Calculated properties

Q: What does r²SCAN+rVV10 shifted to the HSE06 gap give for ordered Sb<sub>2</sub>Te<sub>1.5</sub>Se<sub>1.5</sub> (Cm)?
A: The n<sub>c</sub>(589 nm) is 4.77, the refractive index for 589 nm light polarised parallel to the b-axis is 4.95 and the refractive index n at 589 nm for polarisation normal to (100) is 6.41.

Q: What does r²SCAN shifted to the HSE06 gap give for K<sub>2</sub>B<sub>2</sub>Se<sub>3</sub>O<sub>10</sub> (Pnma)?
A: The index of refraction along a at a wavelength of 589 nm is 1.71, the refractive index for 589 nm light polarised parallel to the b-axis is 1.66 and the n<sub>c</sub>(589 nm) is 1.72.

Task: estimate the r²SCAN+rVV10 shifted to the HSE06 gap result for Y<sub>2</sub>SnCl<sub>8</sub> (C2/m).
Answer: principal refractive index at 589 nm (axis inclined 42° to c) 1.96, refractive index for 589 nm light polarised parallel to the b-axis 2.08 and n(589 nm) at 41° from the a axis 2.12

Q: What does r²SCAN+rVV10 shifted to the HSE06 gap give for CdHg₂GeF₆ (C2/m, #12)?
A: The principal refractive index at 589 nm (axis inclined 19° to c) is 1.88, the refractive index for 589 nm light polarised parallel to the b-axis is 1.94 and the n(589 nm) at 18° from the a axis is 2.16.

Q: What does r²SCAN shifted to the HSE06 gap give for K2Mg[B6O7(OH)6]2·4H2O (P-1)?
A: The n(589 nm) at 38° from the a axis is 1.47, the principal refractive index at 589 nm (axis inclined 34° to c) is 1.52 and the index of refraction at 589 nm along a principal axis tilted 42° from b is 1.53.

Q: What does r²SCAN+U shifted to the HSE06 gap give for CeNi(PO<sub>4</sub>)<sub>2</sub> (P-3m1)?
A: The refractive index perpendicular to the c axis at 589 nm is 2.30 and the n<sub>c</sub>(589 nm) is 2.22.

Task: estimate the r²SCAN shifted to the HSE06 gap result for PbHg<sub>2</sub>UO<sub>6</sub> (R-3).
Answer: refractive index perpendicular to the c axis at 589 nm 2.51 and n<sub>c</sub>(589 nm) 2.40

Q: What does r²SCAN shifted to the HSE06 gap with spin–orbit coupling give for Tl4AtBr3 (Cmmm)?
A: The index of refraction along a at a wavelength of 589 nm is 2.77, the refractive index for 589 nm light polarised parallel to the b-axis is 2.77 and the n<sub>c</sub>(589 nm) is 2.81.

Task: estimate the r²SCAN+rVV10 shifted to the HSE06 gap result for Ba<sub>2</sub>PaScAs<sub>4</sub> (P2/m).
Answer: principal refractive index at 589 nm (axis inclined 47° to c) 3.36, refractive index for 589 nm light polarised parallel to the b-axis 3.74 and n(589 nm) at 29° from the a axis 4.22

Q: What does r²SCAN shifted to the HSE06 gap give for KTmS<sub>2</sub> (R-3m)?
A: The refractive index perpendicular to the c axis at 589 nm is 2.26 and the n<sub>c</sub>(589 nm) is 2.14.

Task: estimate the r²SCAN+rVV10 shifted to the HSE06 gap result for Sr2SnS3 (Immm).
Answer: index of refraction along a at a wavelength of 589 nm 2.73, refractive index for 589 nm light polarised parallel to the b-axis 5.02 and n<sub>c</sub>(589 nm) 2.72

Q: What does r²SCAN shifted to the HSE06 gap give for AgMnPuO<sub>6</sub> (P-31c)?
A: The refractive index perpendicular to the c axis at 589 nm is 3.13 and the n<sub>c</sub>(589 nm) is 2.53.

Q: What does r²SCAN shifted to the HSE06 gap give for K<sub>2</sub>CmF<sub>6</sub> (Immm)?
A: The index of refraction along a at a wavelength of 589 nm is 1.57, the refractive index for 589 nm light polarised parallel to the b-axis is 1.57 and the n<sub>c</sub>(589 nm) is 1.63.

Q: What does r²SCAN shifted to the HSE06 gap give for MgCrO<sub>4</sub> (Cmcm)?
A: The index of refraction along a at a wavelength of 589 nm is 2.18, the refractive index for 589 nm light polarised parallel to the b-axis is 2.16 and the n<sub>c</sub>(589 nm) is 2.19.

Q: What does r²SCAN+U shifted to the HSE06 gap give for V(BF<sub>4</sub>)F (C2/c)?
A: The refractive index n at 589 nm for polarisation normal to (100) is 1.38, the refractive index for 589 nm light polarised parallel to the b-axis is 1.39 and the n<sub>c</sub>(589 nm) is 1.42.

Task: estimate the r²SCAN shifted to the HSE06 gap result for Y<sub>2</sub>O<sub>2</sub>Se (P6<sub>3</sub>/mmc).
Answer: refractive index perpendicular to the c axis at 589 nm 2.30 and n<sub>c</sub>(589 nm) 2.34

Task: estimate the r²SCAN+rVV10 shifted to the HSE06 gap result for BeSeO<sub>4</sub>·4H<sub>2</sub>O (Cmce).
Answer: index of refraction along a at a wavelength of 589 nm 1.53, refractive index for 589 nm light polarised parallel to the b-axis 1.53 and n<sub>c</sub>(589 nm) 1.51
Measurements on BeSeO4(H2O)4 (orthorhombic) find a refractive index of 1.5007 (single crystal, at 589 nm, middle principal value) and a refractive index of 1.5027 (single crystal, at 589 nm, greatest principal value).

Task: estimate the r²SCAN+rVV10 shifted to the HSE06 gap result for WOCl<sub>4</sub> (I4).
Answer: refractive index perpendicular to the c axis at 589 nm 2.56 and n<sub>c</sub>(589 nm) 2.12

Task: estimate the r²SCAN+rVV10 shifted to the HSE06 gap result for ordered Ca<sub>3</sub>SbAs<sub>0.5</sub>P<sub>0.5</sub> (P2<sub>1</sub>/c).
Answer: principal refractive index at 589 nm (axis inclined 10° to c) 3.54, refractive index (589 nm, nearly ⊥ bc plane) 3.56 and refractive index for 589 nm light polarised parallel to the b-axis 3.68

Q: What does r²SCAN+U shifted to the HSE06 gap give for IrV<sub>3</sub>O<sub>9</sub> (C2/c)?
A: The refractive index for 589 nm light polarised parallel to the b-axis is 3.11, the principal refractive index at 589 nm (axis inclined 4° to c) is 3.08 and the refractive index (589 nm, nearly ⊥ bc plane) is 3.28.

Task: estimate the r²SCAN+rVV10 shifted to the HSE06 gap result for C<sub>7</sub>H<sub>5</sub>O<sub>2</sub>I (P2<sub>1</sub>).
Answer: refractive index (589 nm, nearly ⊥ bc plane) 1.84, refractive index for 589 nm light polarised parallel to the b-axis 2.19 and principal refractive index at 589 nm (axis inclined 9° to c) 2.53

Q: What does r²SCAN shifted to the HSE06 gap give for SrAg<sub>2</sub>SnF<sub>8</sub> (P2/m)?
A: The n(589 nm) at 38° from the a axis is 1.56, the refractive index for 589 nm light polarised parallel to the b-axis is 1.57 and the principal refractive index at 589 nm (axis inclined 44° to c) is 1.58.

Q: What does r²SCAN+U shifted to the HSE06 gap give for ZrVSi<sub>2</sub>O<sub>7</sub> (C2)?
A: The principal refractive index at 589 nm (axis inclined 5° to c) is 1.80, the refractive index (589 nm, nearly ⊥ bc plane) is 1.88 and the refractive index for 589 nm light polarised parallel to the b-axis is 1.89.

Q: What does r²SCAN shifted to the HSE06 gap give for ErMoO<sub>4</sub>Br (P-1)?
A: The index of refraction at 589 nm along a principal axis tilted 14° from b is 2.01, the n(589 nm) at 19° from the a axis is 2.10 and the refractive index at 589 nm normal to the ab plane is 2.14.

Q: What does r²SCAN shifted to the HSE06 gap give for Na<sub>3</sub>Rh<sub>2</sub>VSe<sub>6</sub> (C2/m)?
A: The refractive index at 589 nm nearly normal to the ab plane is 3.04, the refractive index for 589 nm light polarised parallel to the b-axis is 3.05 and the n(589 nm) at 5° from the a axis is 3.17.

Task: estimate the r²SCAN+rVV10 shifted to the HSE06 gap result for BaGeSiS4 (P21/m).
Answer: n(589 nm) at 17° from the a axis 2.36, principal refractive index at 589 nm (axis inclined 35° to c) 2.43 and refractive index for 589 nm light polarised parallel to the b-axis 2.43

Task: estimate the r²SCAN+rVV10 shifted to the HSE06 gap result for CsTl2ZnBr5 (I4/mcm).
Answer: refractive index perpendicular to the c axis at 589 nm 2.11 and n<sub>c</sub>(589 nm) 2.07

Task: estimate the r²SCAN+rVV10 shifted to the HSE06 gap result for K<sub>3</sub>Nd<sub>2</sub>AcTe<sub>6</sub> (C2/m).
Answer: refractive index at 589 nm normal to the ab plane 2.56, refractive index for 589 nm light polarised parallel to the b-axis 2.83 and index of refraction along a at a wavelength of 589 nm 2.83

Task: estimate the r²SCAN shifted to the HSE06 gap result for K<sub>2</sub>(N<sub>3</sub>)I (P4/mbm).
Answer: refractive index perpendicular to the c axis at 589 nm 1.88 and n<sub>c</sub>(589 nm) 1.65

Task: estimate the r²SCAN+rVV10 shifted to the HSE06 gap result for KCa<sub>2</sub>AcTe<sub>4</sub> (P2/m).
Answer: principal refractive index at 589 nm (axis inclined 33° to c) 2.63, refractive index for 589 nm light polarised parallel to the b-axis 2.65 and n(589 nm) at 14° from the a axis 2.73

Task: estimate the r²SCAN+U shifted to the HSE06 gap result for MgMnV(PO4)2F2 (P1).
Answer: principal refractive index at 589 nm (axis inclined 29° to c) 0.92, index of refraction at 589 nm along a principal axis tilted 11° from b 1.51 and n(589 nm) at 48° from the a axis 1.80

Q: What does r²SCAN shifted to the HSE06 gap give for Ca<sub>3</sub>B<sub>2</sub>N<sub>4</sub> (C2/m)?
A: The refractive index at 589 nm nearly normal to the ab plane is 1.93, the refractive index for 589 nm light polarised parallel to the b-axis is 1.94 and the n(589 nm) at 9° from the a axis is 2.31.